compound, space group, functional, peak power factor with electrons at 600 K for 10 fs [μW/(cm K²)], peak power factor with electrons at 600 K for 10 fs along the best axis [μW/(cm K²)], peak power factor with holes at 600 K for 10 fs [μW/(cm K²)], peak power factor with holes at 600 K for 10 fs along the best axis [μW/(cm K²)], conductivity mass with 10²¹ electrons per cm³ at 600 K [mₑ], Seebeck coefficient with 10²¹ electrons per cm³ at 600 K from the bands alone [μV/K]
monoclinic Y2O2(O2), "C2/m, no. 12", "Boltzmann transport at a constant relaxation time (r2SCAN's bands fitted to HSE06's, with spin-orbit coupling)", 52.4, 93.3, 46.5, 71.5, 1.20, -149